Simulation summary

GaAs(110) with coadsorbed OH and H, one on each first-layer Ga and As atom, respectively, F atom (in F5W; bonded to W; F-W 1.85 Å; one of 4 alike) of the adsorbed product of the step O-H* + WF6 → O-WF5* + HF, surface coverage 0.74 nm⁻² | r2SCAN ΔSCF on r2SCAN+rVV10 geometries (remark: not checked against measurements; the surface is metastable, as it has a lower form; the product may have lower forms; less sure, as electrons probably drifted into a level that the hole pulls down) | core-level F 1s binding-energy shift (relative to F bonded to W in gaseous WF6): -2.97 eV | final-state (screening) part of the F 1s shift (relative to F bonded to W in gaseous WF6): -1.56 eV
bare TiN(100), F atom (bonded to C, and to Ti of the surface; one of 2 alike) of intact adsorbed CH2F2, coverage 0.86 per nm² | RPBE ΔSCF on r2SCAN+rVV10 geometries (remark: not checked against measurements; the hole is probably overscreened in this small cell) | core-level F 1s binding-energy shift (relative to F bonded to C in gaseous CH2F2, after adding the adsorbate-free surface's work function): -2.26 eV
pristine Cu(100), F atom (bonded to 2 Cu of the surface; one of 2 alike) of reacted F2 (split into 2 × F (on Cu)), surface coverage 0.99 nm⁻² | r2SCAN ΔSCF on r2SCAN+rVV10 geometries (remark: not checked against measurements; other products may be lower) | core-level F 1s binding-energy shift (relative to F bonded to F in gaseous F2, after adding the adsorbate-free surface's work function): -9.36 eV | initial-state part of the F 1s shift (relative to F bonded to F in gaseous F2, after adding the adsorbate-free surface's work function): -4.52 eV | final-state (screening) part of the F 1s shift (relative to F bonded to F in gaseous F2, after adding the adsorbate-free surface's work function): -4.84 eV
(1̄11) face of monoclinic-phase HfO₂ hydroxylated to 2.3 terminal and 2.3 bridging OH nm⁻² with 2.3 coadsorbed H₂O nm⁻², F atom (bonded to Hf of the surface; accepting an H bond from O) of reacted NF3 (split into FNO (with O from the slab, with no bond to the surface) and 2 × F (on Hf)), surface coverage 0.76 nm⁻² | HSE06 ΔSCF on r2SCAN+rVV10 geometries (remark: not checked against measurements; other products may be lower) | core-level F 1s binding-energy shift (relative to F bonded to N in gaseous NF3): -5.82 eV